We ran r²SCAN on a free-standing 0.83 nm diameter [100] nanowire of AuAl2 (Fm-3m) (18 atoms per repeat, as Al12Au6, 300 K, current along the wire, by projection on atomic spheres) and found that its share of the ballistic conductance (on the undercoordinated atoms) is 81.0 %.
We ran LAK on r²SCAN geometries on a Ga atom (bonded to 5 O; 3.89 Å from the defect) at an O vacancy (charge 0; the missing O was bonded to 1 In and 2 Ga; nearest metals Ga at 1.6 Å, In at 1.7 Å, Ga at 1.9 Å, Ga at 3.0 Å and Ga at 3.4 Å) in amorphous oxide of In and Ga in the atomic ratio 1:2 (remark: such values missed their lab check; a learned potential made the glass; the sign means little, as η is near 1) and found that its quadrupole coupling C_Q of ⁷¹Ga is -10.0 MHz.
We ran PBE0-D3(BJ)//ωB97X-D3(BJ) on the gas-phase ion-pair formation e⁻ + CoCp(NMe3) → CoCp⁻ + NMe3⁺ + e⁻ (remark: not checked against measurements; a structure keeps a stray imaginary mode) and found that its thermochemical threshold energy at 0 K is 8.13 eV.
When Os diffusing by the vacancy mechanism in TaN (P-62m, hexagonal) (on the Ta sublattice, in a pair with one Ta vacancy) is calculated with RPBE on r²SCAN geometries (remark: not checked against measurements; may not be converged with the cell's size), the solute-vacancy binding energy (positive if they attract) is 0.26 eV.
We ran rev-vdW-DF2 on the surface reaction CH3CH2I* → CH3CHI* + H* over Ir(111) at a Me-amd coverage of 2.5 per nm² (1.61 nm² cell, Me-amd: N,N'-dimethylacetamidinate) (remark: not checked against measurements) and found that its reaction energy (each species adsorbed separately) is -0.31 eV.
When C substituting for B paired with Mg substituting for B (CB–MgB) in zinc-blende BN (charge -1, spin 1/2, about C1 symmetry, nucleus: Mg with 4 N at 1.82 to 1.84 Å, part of the defect, 2.61 Å from the atom with the most spin) is calculated with r²SCAN on HSE06 geometries (remark: this charge is never the stable one; the isotropic part lacks core polarization), the isotropic ²⁵Mg hyperfine coupling a is -1.27 MHz and the axial ²⁵Mg hyperfine coupling b (A∥ = a + 2b) is -0.33 MHz.
We ran r²SCAN+rVV10//rev-vdW-DF2 on the reaction 2 RuH2(PF3)4(g) + 3 SiHCl3(g) + H2(g) → Ru2Si3(s) + 8 PF3(g) + 9 HCl(g) (remark: this method missed its lab check, putting depositions too far uphill) and found that its reaction free energy with each gas at 1 bar (300 °C) is 0.33 eV.
When the protolytic elimination of HF from RhF6 + CH3CH2OH to form Rh(CH3CH2O)F5 in the gas phase is calculated with transition-state theory with Eckart tunneling on ωB97M-V//ωB97X-D3(BJ) (remark: this method missed its lab check on rates; in ωB97M-V at 300 °C it's limited by collisions, so only an upper bound; needs a change of spin, so may be far slower; overstated, as the saddle lies below the reactants), the log10 of the rate constant in cm³ molecule⁻¹ s⁻¹ (100 °C, quartet path, high-pressure limit) is -9.4, the log10 of the rate constant in cm³ molecule⁻¹ s⁻¹ (200 °C, quartet path, high-pressure limit) is -9.4, the log10 of the rate constant in cm³ molecule⁻¹ s⁻¹ (300 °C, quartet path, high-pressure limit) is -9.4 and the log10 of the rate constant in cm³ molecule⁻¹ s⁻¹ (400 °C, quartet path, high-pressure limit) is -9.3.
We ran r²SCAN+rVV10 on the reaction O-ZnEt* + H2O2 → O-Zn(OEt)* + H2O (oxidant's insertion; following O-H* + ZnEt2 → O-ZnEt* + C2H6; the grafted Zn is bonded to one O and one OH of the surface) on hydroxylated wurtzite ZnO(0001), OH_br density = 5.6 nm⁻² (br = bridging) (1.08 nm² surface cell) (remark: other bonds change too; the polar slab has an unscreened field; the saddle covers only a later part of the step) and found that its lower bound on the transition state's imaginary frequency is 406 cm-1.
We ran ωB97M-V//ωB97X-D3(BJ) on the vapor-phase conversion of RhCl(PF3) into RhH(CH3O)Cl(PF3) via CH3OH oxidative addition and found that its Eckart tunneling factor at the highest transition state (100 °C, singlet path) is 2.4, its Eckart tunneling factor at the highest transition state (200 °C, singlet path) is 1.7, its Eckart tunneling factor at the highest transition state (300 °C, singlet path) is 1.5 and its Eckart tunneling factor at the highest transition state (400 °C, singlet path) is 1.3.
When the recoil ejection of F from the surface of hydroxylated monoclinic HfO2(-111), with 2.3 terminal OH and 2.3 bridging OH per nm², then modified (added HF: 0.8 per nm²) (kick along the outward normal to the F atom, which has 1 F-Hf bond to the surface and lies 0.16 Å below the highest atom, 1.31 nm² cell at 0 K) is calculated with PBEsol on r²SCAN geometries (remark: not checked against measurements), the frozen-atom removal energy (to take neutral F far away with every atom frozen) is 7.45 eV.
We ran HSE06 on r²SCAN geometries on an O atom (bonded to 2 Ga and 2 Zn; 3.14 Å from the defect) at interstitial H (charge -1; as H on metal; nearest metals Zn at 1.6 Å, Zn at 1.7 Å, Zn at 2.8 Å, Ga at 3.0 Å and Zn at 3.1 Å) in amorphous oxide of Ga and Zn in the atomic ratio 2:1 (remark: such values missed their lab check; a learned potential made the glass; usually not the lowest form at this charge) and found that its quadrupole coupling C_Q of ¹⁷O is 2.77 MHz.
When Hf on Al's site next to Zn on Al's site in wurtzite AlN (P63mc) (charge +1, spin 1/2, about Cs symmetry, nucleus: Hf with 5 N at 2.02 to 2.94 Å, part of the defect, 4.98 Å from the atom with the most spin) is calculated with r²SCAN on HSE06 geometries, the net spin on the atom (in its Voronoi cell) is 0.003 electrons.
We ran ωB97X-D3(BJ) on the gas-phase ligand exchange YCl3 + SiH3N(CH3)2 → Y(N(CH3)2)Cl2 + SiH3Cl and found that its Y-Cl distance (reacting bond in the first reactant) is 2.43 Å, its Y-Cl Mayer bond order (reacting bond in the first reactant) is 1.02, its Hirshfeld charge on the Y in the first reactant is 0.87 e, its Si-N distance (reacting bond in the second reactant) is 1.72 Å, its Si-N Mayer bond order (reacting bond in the second reactant) is 1.11 and its Hirshfeld charge on the Si in the second reactant is 0.34 e.
We ran ωB97M-V/SMD//B3LYP-D4 on the first intermediate (IM1) of the aqueous Si(OH)2F-OSiH3 + H3PO4 reaction (Si–O cleavage, SiO2 cluster model) (no further explicit waters, etchant at 1 mol/L, associative path; at this point: adduct) and found that its Si-O Wiberg bond order (bond to the leaving group) is 0.70, its intrinsic atomic orbital charge on the central Si is 1.94 e and its intrinsic atomic orbital charge on the leaving O is -1.02 e.
We ran rev-vdW-DF2//r²SCAN+rVV10 on the reaction Si-H* + GeBr4 → Si-GeBr3* + HBr (ligand exchange on a hydrogen-ended surface) on H/Si(100)-(2×1) with one H at each end of every dimer (1.18 nm² supercell) (remark: not checked against measurements) and found that its adsorption energy before reaction (negative if bound) is -0.43 eV, its reaction energy (from the separated reactants to the separated products) is -0.29 eV, its reaction energy (from the separated reactants to the adsorbed products, before desorption) is -0.48 eV and its desorption energy of the gaseous product is 0.20 eV.
When TiAl (P4/mmm) (L10 structure, in shear on (111) along [11-2], other stresses relaxed) is calculated with r²SCAN (remark: run without spin, though a magnetic state lies lower at the highest stress), the stiffness of the softest long-wavelength acoustic wave (at 10.5% shear strain) is 26.8 GPa.
When Mg-Hf co-doped wurtzite AlN with 8.33% Mg and 8.33% Hf on the cation sites ((0001) film under +3% biaxial strain, one quasirandom Al40Mg4Hf4N48 supercell, lowest of the unconstrained polarization-reversal paths found, 48 f.u. reversed) is calculated with r²SCAN+rVV10, the volume per cation site (at the transition state) is 22.40 Å³, the c/a ratio (at the transition state) is 1.484 and the calculated band gap (at the transition state) is 2.9 eV.
We ran LDA on Sc,W-codoped polar orthorhombic ZrO2 (Pca2₁) with 12.5% Sc and 6.25% W on the cation sites (no applied stress, one quasirandom Zr26Sc4W2O64 supercell, lowest-energy route found for polarity inversion of 32 f.u., path unconstrained) (remark: not checked against measurements) and found that its switching barrier is 18.2 meV per formula unit.
When Nb on Ga's site in luzonite Ga3AlAs4 (P-43m) (an ordered alloy) is calculated with HSE, the distance from the Nb atom to its nearest neighbour, As (charge +1) is 2.51 Å, the displacement of the Nb atom from the lattice site (charge +1) is 0.02 Å, the distance from the Nb atom to its nearest neighbour, As (charge 0) is 2.54 Å and the displacement of the Nb atom from the lattice site (charge 0) is 0.01 Å.
When the band of the symmetric Mo-O stretch of O bonded to three Mo (one mode per cell) at the reacting site after the step OMe* → O* + CH3* (earlier: OMe is adsorbed alone) on clean Mo(110) surface (cell area 1.1 nm²) is calculated with rev-vdW-DF2 (remark: the product may have lower forms), the mean length of the stretching bonds is 2.060 Å.
When Ir diffusing by the vacancy mechanism in RhSi (Pnma, orthorhombic) (from Ir_Si plus V_Si, ground-state pair has Ir moved to the Rh sublattice, lattice parameters b < a < c, rich-limit chemical potentials from the elements or vanishing vacancy formation energy, competing compounds neglected) is calculated with RPBE on r²SCAN geometries (remark: the same calculation in r2SCAN missed its lab check; may not be converged with the cell's size; diffusion in real samples may be far faster), the activation energy of diffusion with equilibrium vacancies (Rh-rich) is 1.39 eV and the activation energy of diffusion with equilibrium vacancies (Si-rich) is 2.97 eV.
We ran TASK on r²SCAN geometries on cubic BN (F-43m) with a 1.56% Si fraction on the B sublattice (1.3×10²¹ cm⁻³) (periodic neutral impurities, r2SCAN lattice of the undoped host, spin-orbit coupling neglected) (remark: the same calculation in HSE06 missed its lab check) and found that its calculated change in the band gap on doping (between the host-like band edges) is -0.143 eV.
We ran r²SCAN + harmonic transition-state theory on I migration by the interstitial mechanism in Pt (Fm-3m) (on the way I takes a site of Pt and pushes that atom out) (remark: not checked against measurements; run without spin, though r2SCAN would give the crystal moments; the small cell strains the interstitial, raising its energy; the small cell strains the saddle, raising its energy; one saddle of the network is mostly a move of host atoms, with an assumed prefactor; most of the impurity would be trapped at vacancies, so a measured diffusivity would be lower) and found that its log10 of the diffusivity in m²/s (100 °C) is -12.9, its log10 of the diffusivity in m²/s (400 °C) is -9.9, its log10 of the diffusivity in m²/s (800 °C) is -8.6, its activation energy of diffusion (Arrhenius slope at 400 °C) is 0.49 eV and its log10 of the diffusion prefactor D0 in m²/s (400 °C) is -6.2.
When the aqueous cleavage of the Si-O bond of Si(OH)F2-OSiH3 (a cluster model of SiO2) by water (no further explicit waters, etchant at 1 mol/L, associative path) is calculated with ωB97M-V/SMD//B3LYP-D4 (remark: this method missed its lab check; the change with temperature is unreliable), the Gibbs energy barrier at 80 °C (largest rise from the reactants or any minimum reached first) is 126.5 kJ/mol, the log10 of the Eyring rate per bond in s⁻¹ (80 °C, in pure water) is -5.8, the Gibbs energy barrier at 160 °C (largest rise from the reactants or any minimum reached first) is 134.8 kJ/mol and the log10 of the Eyring rate per bond in s⁻¹ (160 °C, in pure water) is -3.3.
We ran r²SCAN with half a core hole on an O atom (of a hydroxyl; neighbours In at 2.19 Å (which has 5 O), In at 2.21 Å (6 O); H at 0.972 Å; 0.97 Å from the defect) at interstitial H (charge +1; as a hydroxyl; nearest metals In at 2.4 Å, In at 2.6 Å, Ga at 2.8 Å, In at 2.8 Å and In at 3.0 Å) in amorphous oxide of In and Ga in the atomic ratio 3:1 (broadening of 1 eV, energy axis shifted so the ZnO peak matches experiment) (remark: not checked against measurements; a learned potential made the glass; includes a lasting rearrangement of the glass) and found that its peak cross-section of the O K-edge absorption (1st of 3 peaks) is 0.89 Mb, its peak cross-section of the O K-edge absorption (2nd of 3 peaks) is 1.13 Mb and its peak cross-section of the O K-edge absorption (3rd of 3 peaks) is 1.18 Mb.
When the third transition state in the aqueous cleavage of the Ta-O bond of TaO(OH)2-OTaO(OH)2 (a cluster model of Ta2O5) by HF2⁻ (2 further explicit waters, etchant at 1 mol/L, a path on which the metal first binds the new group; at this point: Ta-O breaks) is calculated with B3LYP-D4/C-PCM, the Ta-O distance (bond to the leaving group) is 3.236 Å and the magnitude of the imaginary frequency is 75 cm-1.
When interstitial O near the interface of amorphous Al2O3 on amorphous InGa3Zn2O8 (6.9 Å into the amorphous InGa3Zn2O8 from interface 2, bonded to 2 O at charge +2, bonded to 1 Ga + 2 In at charge -2) is calculated with r²SCAN (remark: one site in one model; includes a wider rearrangement of the stack; the defect moves or rebonds away from this site; its depth differs with its charge; the same calculation in HSE06 missed its lab check), the transition level above valence band of amorphous InGa3Zn2O8 (0/-2) is 0.66 eV.
We ran rev-vdW-DF2 on the reaction Si(CH3)3(OCH(CH2N(CH3)2)(CH3))* → Si(CH3)2(OCH(CH2N(CH3)2)(CH3))* + CH3* on Cu(111) and found that its Si-C distance in the transition state (breaking bond) is 2.27 Å, its magnitude of the transition state's imaginary frequency (rigid slab) is 195 cm-1, its net Bader charge on the adsorbate in the transition state is -0.09 e and its zero-point correction to the forward barrier is -0.03 eV.
When Ca substituting for Al paired with Ge substituting for Al (CaAl–GeAl) in alpha-Al2O3 (charge -1, spin 1/2, about C3 symmetry, nucleus: O with 3 Al at 1.82 to 1.94 Å and 1 Ge at 2.05 Å, 2.05 Å from the atom with the most spin, mean of 3 alike) is calculated with HSE (remark: this charge is never the stable one), the isotropic ¹⁷O hyperfine coupling a is -129 MHz, the axial ¹⁷O hyperfine coupling b (A∥ = a + 2b) is -18.7 MHz, the quadrupole coupling eQVzz/h of ¹⁷O is 2.42 MHz, the field-gradient asymmetry η is 0.47, the net spin on the atom (in its Voronoi cell) is 0.116 electrons and the net s spin on the atom (in its PAW sphere) is 0.014 electrons.
When Cu at the coincidence interface of Ir(111) with Al-terminated α-Al2O3(0001) (one solute atom per 0.77 nm², matched at 3:1 surface cells, rotated by 30°, Al2O3 strained by -1.1% and -1.1%) is calculated with RPBE (remark: the same calculation in r2SCAN missed its lab check; an idealized interface, with no sites tried inside the Al2O3; the cell's two interfaces act on each other across the thin layer), the Rice-Wang change in the work of separation per solute atom (negative if embrittling) (solute on the Ir fracture surface) is -0.01 eV.
When N substituting for O paired with Si substituting for Y (NO–SiY) in cubic Y2O3 (Ia-3, cubic) (charge +1, C1 symmetry, local vibrational mode: the 2nd highest of 5) is calculated with r²SCAN (remark: its lab check passed, but had no case like this), the isotope shift of the harmonic wavenumber (³⁰Si in place of ²⁸Si at the defect's Si) is -7.8 cm-1 and the isotope shift of the harmonic wavenumber (¹⁸O in place of ¹⁶O at an O 1.69 Å from the defect's Si) is -21.4 cm-1.